DFT results

According to GFN1-xTB (tight binding), orthorhombic ZrTi3O8 (C222) (+2.4% biaxial strain in the (010) plane) has a mean atomic volume of 11 A^3/atom.